Simulation summary

compound  space group  system  functional  mean electron mass [m_e]
ZnSnO2  R3m  -  r2SCAN+rVV10  0.45
ordered Ge0.25Si0.75O2  C2/m  uniaxial strain ε = -1% along [001]  DFT-PBE  0.43
Sn3GeSi2N8  Pm  +1.5% biaxial strain in the (100) plane  DFT-PBEsol  0.24
Sc3Al2InN6  P1  P1 order  LAK  0.55
AlGaPAs  P3m1  ε_biax = +1% in the (0001) plane  DFT (LDA)  0.15
YSc2In2N5  Imm2  -  DFT-PBE  0.85
AlGa2InO6  R3  ε_biax = +2% in the (0001) plane  DFT-PBE  0.22
InSc2Y2N5  C2/m  -  SCAN  0.37